Simulation summary

We ran GGA-PBE on PdPtNi2Zn4 in Pmmm (superlattice period 1 + 1) and found that its mean nearest-neighbour (NN) distance of platinum for a coordination number of 12 is 2.709 angstrom.

When Co2PtCu in P2/m is calculated with GGA-PBEsol, the mean nearest-neighbour (NN) distance of platinum for a coordination number of 12 is 2.574 angstrom.

When CoPdPtNi2 in Pm (superlattice period 1 + 1) is calculated with GGA-PBEsol, the mean nearest-neighbour (NN) distance of platinum for a coordination number of 12 is 2.618 angstrom and the mean nearest-neighbour (NN) distance of palladium for a coordination number of 12 is 2.623 angstrom.

When Co2PdPtNi4 in P2/m (1 + 1 superlattice) is calculated with GGA-PBEsol, the mean nearest-neighbour (NN) distance of platinum for a coordination number of 12 is 2.548 angstrom and the mean nearest-neighbour (NN) distance of palladium for a coordination number of 12 is 2.546 angstrom.